DFT results

[rev-vdW-DF2] α-cristobalite SiO2(101) with 4.9 single silanols per nm², band of the Mo-O stretch of O bonded to Mo and Si (mixed with the Si-O stretch of O bonded to Mo and Si; one mode per cell) at the reacting site after the step O-MoCl4* + SiH4 → O-MoHCl3* + SiH3Cl (earlier: MoCl5 binds at O-H and loses Cl as HCl), 1.6 nm² cell (remark: not checked against measurements; the product may have lower forms): infrared intensity per cell for polarization perpendicular to the surface = 450 km/mol
[rev-vdW-DF2] Si(100)-(2×1), with one NH2 and one H on each dimer, and every NH2 on the same side of the row, band of the bend of NH bonded to Mo and Si (the lower in wavenumber of 2 such; one mode per cell) at the reacting site after the step N-H* + MoO2Cl2 → N-MoO2Cl* + HCl, 1.2 nm² cell (remark: not checked against measurements; the product may have lower forms): infrared intensity per cell for polarization perpendicular to the surface = 2.5 km/mol